{"compound": "VMn4Ga3", "space_group": "P4/mmm", "method": "r²SCAN", "magnetic moment [μB/atom]": 1.4}
{"compound": "CaAg6F8", "space_group": "R-3", "method": "r²SCAN", "remark": "elastically unstable", "elastic constant (C15) [GPa]": 6.6}
{"compound": "MgCo3MnO8", "space_group": "C2", "method": "r2SCAN+U", "electrons per atom (filled shells, Co 3d)": 7.1, "band centre from the valence band top (filled shells, Co 3d) [eV]": -2.54, "electrons per atom (filled shells, Mn 3d)": 4.8, "band centre from the valence band top (filled shells, Mn 3d) [eV]": -4.08, "electrons per atom (filled shells, O 2p)": 5.0, "band centre from the valence band top (filled shells, O 2p) [eV]": -3.27}
{"compound": "clathrate-I Sr4Si23", "method": "r²SCAN", "mean Bader basin volume (Sr) [Å³]": 19.9, "mean Bader basin volume (Si) [Å³]": 20.0}
{"compound": "YRuGa5", "space_group": "P4/mmm", "method": "r²SCAN", "plasma frequency [eV]": 4.87, "rms Fermi velocity [×10⁵ m/s]": 7.28, "resistivity times mean free path [×10⁻¹⁶ Ω m²]": 15.5, "lowest plasma frequency [eV]": 4.49, "highest plasma frequency [eV]": 5.05, "resistivity times mean free path along best axis [×10⁻¹⁶ Ω m²]": 14.1}
{"compound": "Eu(NH3)(BH4)2", "space_group": "Pnma", "method": "r²SCAN", "nearest neighbours (N–H) [Å]": 1.02, "nearest neighbours (H–B) [Å]": 1.21, "nearest neighbours (H–Eu) [Å]": 2.45}
{"compound": "PdPt14Cu", "space_group": "Amm2", "method": "r²SCAN", "states at Fermi level with spin-orbit coupling [per eV per atom]": 1.45}
{"compound": "RbCdAs", "space_group": "P63/mmc", "method": "r2SCAN+rVV10", "electron density of states mass [m_e]": 0.048, "effective density of conduction states at 300 K [per cm³]": 2.7e+17, "distance to the next conduction band [eV]": 0.49, "hole mass [m_e]": 0.40, "hole density of states mass [m_e]": 0.97, "effective density of valence states at 300 K [per cm³]": 2.4e+19}
{"compound": "CsTl2HgBr6", "space_group": "Cm", "method": "r2SCAN+rVV10", "states at the Fermi level per eV per atom of its element (Tl 6s)": 0.30, "states at the Fermi level per eV per atom of its element (Tl 6p)": 0.052, "states at the Fermi level per eV per atom of its element (Hg 5d)": 0.006, "states at the Fermi level per eV per atom of its element (Br 4p)": 0.17}
{"compound": "Ta5Nb6Pt", "space_group": "Immm", "method": "r²SCAN", "remark": "metallic, and in good metals electrons carry most of the heat", "bulk over shear modulus": 3.79, "longitudinal sound speed [km/s]": 4.54, "transverse sound speed [km/s]": 2.01, "mean sound speed [km/s]": 2.26, "Debye temperature [K]": 259, "minimum lattice thermal conductivity [W/(m K)]": 0.70}
{"compound": "NaLi3BaB6O12", "space_group": "R-3", "method": "r²SCAN", "hole mass (in the ab plane) [m_e]": 4.6}
{"compound": "C4H2Cl2N2", "space_group": "P21/c", "method": "r2SCAN+rVV10", "bulk over shear modulus": 2.43, "longitudinal sound speed [km/s]": 3.25, "transverse sound speed [km/s]": 1.67, "mean sound speed [km/s]": 1.87, "Debye temperature [K]": 234, "minimum lattice thermal conductivity [W/(m K)]": 0.65}